{"formula": "TiN(111) ending in a complete oxygen layer at the would-be nitrogen sites, with every third O atom bonded to H", "case": "bis(dimethylamino)dimethylsilane adsorbed, A = 0.93 nm² per cell", "xc": "transition-state theory on rev-vdW-DF2//r²SCAN+rVV10", "remark": "not checked against measurements", "Arrhenius activation energy of molecular desorption (250 °C) [eV]": 1.02, "log10 of the rate constant of molecular desorption in s⁻¹ (150 °C)": 6.7, "log10 of the rate constant of molecular desorption in s⁻¹ (250 °C)": 9.0, "log10 of the rate constant of molecular desorption in s⁻¹ (350 °C)": 10.6, "log10 of the rate constant of molecular desorption in s⁻¹ (450 °C)": 11.7}
{"formula": "amorphous TiO₂ with 4.1 OH per 100 Å² of surface", "case": "MoO2Cl2 adsorbed on a full inhibitor layer of aniline (bound by aniline + OH* → C6H6N* + H2O; 2.7 per nm²), less one molecule per cell,, A = 1.46 nm² per cell", "xc": "transition-state theory on HSE06-D3(BJ)//r²SCAN+rVV10", "remark": "not checked against measurements; one patch of a glass that a learned potential made; with estimated vibrations", "Arrhenius activation energy of molecular desorption (400 °C) [eV]": 1.54, "log10 of the rate constant of molecular desorption in s⁻¹ (250 °C)": 3.0, "log10 of the rate constant of molecular desorption in s⁻¹ (400 °C)": 6.4, "log10 of the rate constant of molecular desorption in s⁻¹ (550 °C)": 8.4}
{"formula": "Si(100)-(2×1) with H-Si-Si-H surface dimers (one H per dimer atom)", "case": "MoO2Cl2 adsorbed on a full inhibitor layer of butylphosphonic acid (bound by BuPO3H2 + H* → PC4H10O3* + H2; 5.1 per nm²), less one molecule per cell,, A = 1.18 nm² per cell", "xc": "transition-state theory on HSE06-D3(BJ)//r²SCAN+rVV10", "remark": "not checked against measurements; with estimated vibrations", "Arrhenius activation energy of molecular desorption (400 °C) [eV]": 0.86, "log10 of the rate constant of molecular desorption in s⁻¹ (250 °C)": 9.1, "log10 of the rate constant of molecular desorption in s⁻¹ (400 °C)": 11.0, "log10 of the rate constant of molecular desorption in s⁻¹ (550 °C)": 12.1}
{"formula": "bare Cu(111)", "case": "HfCl4 adsorbed on a full inhibitor layer of methanesulfonic acid (bound by MeSO3H → CH3SO3* + ½ H2; 5.4 per nm²), less one molecule per cell,, 1.48 nm² cell", "xc": "transition-state theory on optB88-vdW//r²SCAN+rVV10", "remark": "not checked against measurements; the inhibitors move aside, over an unknown barrier; the reference layer relaxed to a lower form; with estimated vibrations", "Arrhenius activation energy of molecular desorption (250 °C) [eV]": 2.06, "log10 of the rate constant of molecular desorption in s⁻¹ (150 °C)": -7.7, "log10 of the rate constant of molecular desorption in s⁻¹ (250 °C)": -3.0, "log10 of the rate constant of molecular desorption in s⁻¹ (350 °C)": 0.1}
{"formula": "amorphous HfO₂ with 6.7 OH per 100 Å² of surface", "case": "iodoethane adsorbed, A = 1.19 nm² per cell", "xc": "transition-state theory on ωB97M-V//r²SCAN+rVV10", "remark": "not checked against measurements; one patch of a glass that a learned potential made", "Arrhenius activation energy of molecular desorption (250 °C) [eV]": 0.81, "log10 of the rate constant of molecular desorption in s⁻¹ (150 °C)": 6.5, "log10 of the rate constant of molecular desorption in s⁻¹ (250 °C)": 8.4, "log10 of the rate constant of molecular desorption in s⁻¹ (350 °C)": 9.6, "log10 of the rate constant of molecular desorption in s⁻¹ (450 °C)": 10.5}
{"formula": "amorphous SiO₂ with 4.1 OH per 100 Å² of surface", "case": "methoxo(methyl)bis(methylcyclopentadienyl)hafnium adsorbed on a full inhibitor layer of (dimethylamino)trimethylsilane (bound by SiMe3(NMe2) + H* → SiC3H9* + C2H7N; 2.8 per nm²), less one molecule per cell,, A = 1.45 nm² per cell", "xc": "transition-state theory on ωB97M-V//r²SCAN+rVV10", "remark": "not checked against measurements; one patch of a glass that a learned potential made; the slab has a lower form; with estimated vibrations", "Arrhenius activation energy of molecular desorption (250 °C) [eV]": 1.02, "log10 of the rate constant of molecular desorption in s⁻¹ (150 °C)": 6.6, "log10 of the rate constant of molecular desorption in s⁻¹ (250 °C)": 8.9, "log10 of the rate constant of molecular desorption in s⁻¹ (350 °C)": 10.5}
{"formula": "bare Mo(110)", "case": "bis(ethylcyclopentadienyl)ruthenium adsorbed on a full inhibitor layer of 3-hexyne (bound by hexyne → C6H9* + ½ H2; 3.3 per nm²), 1.54 nm² cell", "xc": "transition-state theory on rev-vdW-DF2//r²SCAN+rVV10", "remark": "not checked against measurements; with estimated vibrations", "Arrhenius activation energy of molecular desorption (250 °C) [eV]": 0.59, "log10 of the rate constant of molecular desorption in s⁻¹ (150 °C)": 11.2, "log10 of the rate constant of molecular desorption in s⁻¹ (250 °C)": 12.6}
{"formula": "NH₂/NH-terminated amorphous Si₃N₄ (4.3 NH₂/nm², 4.3 NH/nm²)", "case": "tricarbonyl(trimethylenemethane)ruthenium adsorbed on a full inhibitor layer of HCOOH (bound by HCOOH + NH2* → CHO2* + NH3; 4.3 per nm²), A = 1.16 nm² per cell", "xc": "transition-state theory on ωB97M-V//r²SCAN+rVV10", "remark": "not checked against measurements; one patch of a glass that a learned potential made; the slab has a lower form; with estimated vibrations", "Arrhenius activation energy of molecular desorption (250 °C) [eV]": 0.56, "log10 of the rate constant of molecular desorption in s⁻¹ (150 °C)": 10.9, "log10 of the rate constant of molecular desorption in s⁻¹ (250 °C)": 12.2, "log10 of the rate constant of molecular desorption in s⁻¹ (350 °C)": 13.0}
{"formula": "clean (001) surface of C54-type TiSi₂", "case": "bis(cyclopentadienyl)dihydridomolybdenum adsorbed, A = 1.57 nm² per cell", "xc": "transition-state theory on rev-vdW-DF2//r²SCAN+rVV10", "remark": "not checked against measurements; the adsorbed molecule has a nearly broken bond; the slab has a lower form", "Arrhenius activation energy of molecular desorption (250 °C) [eV]": 2.04, "log10 of the rate constant of molecular desorption in s⁻¹ (150 °C)": -6.2, "log10 of the rate constant of molecular desorption in s⁻¹ (250 °C)": -1.6, "log10 of the rate constant of molecular desorption in s⁻¹ (350 °C)": 1.6, "log10 of the rate constant of molecular desorption in s⁻¹ (450 °C)": 3.8}
{"formula": "bare W(110) surface", "case": "tetrakis(ethylmethylamido)hafnium adsorbed on a full inhibitor layer of trimethoxy(propyl)silane (bound by Si(nPr)(OMe)3 → SiC5H13O2* + CH2O* + ½ H2; 2.0 per nm²), A = 1.48 nm² per cell", "xc": "transition-state theory on optB88-vdW//r²SCAN+rVV10", "remark": "not checked against measurements; with estimated vibrations", "Arrhenius activation energy of molecular desorption (250 °C) [eV]": 1.15, "log10 of the rate constant of molecular desorption in s⁻¹ (150 °C)": 6.7, "log10 of the rate constant of molecular desorption in s⁻¹ (250 °C)": 9.4, "log10 of the rate constant of molecular desorption in s⁻¹ (350 °C)": 11.1}
{"formula": "amorphous Al₂O₃ with 7.2 OH per 100 Å² of surface", "case": "bis(cyclopentadienyl)cobalt adsorbed, A = 1.11 nm² per cell", "xc": "transition-state theory on rev-vdW-DF2//r²SCAN+rVV10", "remark": "not checked against measurements; one patch of a glass that a learned potential made; the slab has a lower form", "Arrhenius activation energy of molecular desorption (250 °C) [eV]": 0.66, "log10 of the rate constant of molecular desorption in s⁻¹ (150 °C)": 9.1, "log10 of the rate constant of molecular desorption in s⁻¹ (250 °C)": 10.6, "log10 of the rate constant of molecular desorption in s⁻¹ (350 °C)": 11.6, "log10 of the rate constant of molecular desorption in s⁻¹ (450 °C)": 12.3}
{"formula": "bare Ru(0001) surface", "case": "TiI4 adsorbed, A = 1.01 nm² per cell", "xc": "transition-state theory on r²SCAN+rVV10", "Arrhenius activation energy of molecular desorption (250 °C) [eV]": 5.54, "log10 of the prefactor of molecular desorption in s⁻¹ (250 °C)": 18.0, "log10 of the rate constant of molecular desorption in s⁻¹ (150 °C)": -48.0, "log10 of the rate constant of molecular desorption in s⁻¹ (250 °C)": -35.4, "log10 of the rate constant of molecular desorption in s⁻¹ (350 °C)": -26.8, "log10 of the rate constant of molecular desorption in s⁻¹ (450 °C)": -20.7}